{"formula": "N transport along the coincidence interface of Ir(111) with SiO2(0001) (α-quartz, O-terminated)", "case": "13:4 coincidence cell, rotation angle 13.9°, SiO2 strained by -0.4% and -0.4%", "xc": "RPBE", "remark": "the same calculation in r2SCAN missed its lab check; an idealized interface; some host atoms leave their sites in the lowest form", "relative energy of interstitial N, referenced to the most stable N state there [eV]": 0.00}